{"formula": "Cr₂P₅O₁₅", "sg": "P2/c", "xc": "r2SCAN+U", "opposite-spin valence band edge below the VBM [eV]": 3.31, "width of the fully spin-polarized energy window above the CBM [eV]": 2.51}
{"formula": "CaNiIO₆", "sg": "P312", "xc": "r2SCAN", "opposite-spin valence band edge below the VBM [eV]": 0.77, "width of the fully spin-polarized energy window above the CBM [eV]": 1.00}
{"formula": "Ba₄FeTi₂O₁₀", "sg": "Cmce", "xc": "r2SCAN+U", "opposite-spin valence band edge below the VBM [eV]": 0.46, "width of the fully spin-polarized energy window above the CBM [eV]": 0.29}
{"formula": "Rb2SrNpO4", "sg": "P2/m", "xc": "r2SCAN+U", "opposite-spin valence band edge below the VBM [eV]": 1.59, "width of the fully spin-polarized energy window above the CBM [eV]": 0.28}
{"formula": "Rb₂Ni₃F₈", "sg": "C2/m", "xc": "r2SCAN+U", "opposite-spin valence band edge below the VBM [eV]": 0.01, "width of the fully spin-polarized energy window above the CBM [eV]": 0.21}
{"formula": "Ba₂CrSe₄", "sg": "Pnma", "xc": "r2SCAN+rVV10", "opposite-spin valence band edge below the VBM [eV]": 0.67, "width of the fully spin-polarized energy window above the CBM [eV]": 0.85}
{"formula": "TiCrFeAl", "sg": "F-43m", "xc": "r2SCAN", "opposite-spin valence band edge below the VBM [eV]": 0.50, "width of the fully spin-polarized energy window above the CBM [eV]": 0.39}
{"formula": "AgMnF₆", "sg": "P-1", "xc": "r2SCAN+U", "opposite-spin valence band edge below the VBM [eV]": 0.34, "width of the fully spin-polarized energy window above the CBM [eV]": 2.69}
{"formula": "BaMgVF₇", "sg": "P2₁/c", "xc": "r2SCAN+U", "opposite-spin valence band edge below the VBM [eV]": 2.76, "width of the fully spin-polarized energy window above the CBM [eV]": 1.25}
{"formula": "CsBaNpO4", "sg": "I4mm", "xc": "r2SCAN+U", "opposite-spin valence band edge below the VBM [eV]": 1.51, "width of the fully spin-polarized energy window above the CBM [eV]": 0.46}
{"formula": "NaCeP₄O₁₂", "sg": "P2₁/c", "xc": "r2SCAN+U", "opposite-spin valence band edge below the VBM [eV]": 2.97, "width of the fully spin-polarized energy window above the CBM [eV]": 0.88}
{"formula": "CsRbPuBr₆", "sg": "Cc", "xc": "r2SCAN+U", "opposite-spin valence band edge below the VBM [eV]": 0.13, "width of the fully spin-polarized energy window above the CBM [eV]": 1.20}
{"formula": "Rb₂KEuF₆", "sg": "P2₁/c", "xc": "r2SCAN", "opposite-spin valence band edge below the VBM [eV]": 2.01, "width of the fully spin-polarized energy window above the CBM [eV]": 3.73}
{"formula": "K₃AgPu₂S₆", "sg": "C2/m", "xc": "r2SCAN+rVV10", "opposite-spin valence band edge below the VBM [eV]": 0.33, "width of the fully spin-polarized energy window above the CBM [eV]": 1.31}
{"formula": "CuFeTeO₆", "sg": "P4₂nm", "xc": "r2SCAN+U", "opposite-spin valence band edge below the VBM [eV]": 0.03, "width of the fully spin-polarized energy window above the CBM [eV]": 1.58}
{"formula": "Cs₃FeBr₅", "sg": "I4/mcm", "xc": "r2SCAN+U+rVV10", "opposite-spin valence band edge below the VBM [eV]": 0.46, "width of the fully spin-polarized energy window above the CBM [eV]": 1.17}
{"formula": "CsAgNpS₃", "sg": "Cmcm", "xc": "r2SCAN+rVV10", "opposite-spin valence band edge below the VBM [eV]": 0.36, "width of the fully spin-polarized energy window above the CBM [eV]": 0.82}
{"formula": "C₃₂H₃₀CoN₂O₁₀", "sg": "P-1", "xc": "r2SCAN+rVV10", "opposite-spin valence band edge below the VBM [eV]": 0.54, "width of the fully spin-polarized energy window above the CBM [eV]": 0.41}
{"formula": "Fr2AmO3", "sg": "Cmc21", "xc": "r2SCAN", "opposite-spin valence band edge below the VBM [eV]": 1.22, "width of the fully spin-polarized energy window above the CBM [eV]": 1.61}
{"formula": "SrEuMgWO₆", "sg": "F-43m", "xc": "r2SCAN", "opposite-spin valence band edge below the VBM [eV]": 3.04, "width of the fully spin-polarized energy window above the CBM [eV]": 0.01}
{"formula": "CsAgNpSe₃", "sg": "Cmcm", "xc": "r2SCAN+rVV10", "opposite-spin valence band edge below the VBM [eV]": 0.16, "width of the fully spin-polarized energy window above the CBM [eV]": 0.93}
{"formula": "MgSc₂VO₆", "sg": "P1", "xc": "r2SCAN+U", "opposite-spin valence band edge below the VBM [eV]": 1.59, "width of the fully spin-polarized energy window above the CBM [eV]": 0.72}
{"formula": "Na₄Cr₃VSe₈", "sg": "R-3m", "xc": "r2SCAN", "opposite-spin valence band edge below the VBM [eV]": 0.18, "width of the fully spin-polarized energy window above the CBM [eV]": 1.10}
{"formula": "In3TiBr6", "sg": "P21/c", "xc": "r2SCAN+U+rVV10", "opposite-spin valence band edge below the VBM [eV]": 0.37, "width of the fully spin-polarized energy window above the CBM [eV]": 0.59}